Computed values

When an O–H defect pair (O$_{i}$–H$_{i}$) in beta-Ga$_{2}$O$_{3}$ (space group C2/m) (net spin 0 μB at charge +1 and 1 μB at charge 0) is calculated with DD-r2SCAN (remark: a lower electronic state was found; one charge is never the lowest (negative U); one vibration describes it poorly; such values missed their lab check), the Huang Rhys factor (charge +1, from the geometry of charge 0) is 75, the effective phonon energy (charge +1, along the +1/0 configuration coordinate) is 45 meV and the effective phonon energy (charge 0, along the +1/0 configuration coordinate) is 44 meV.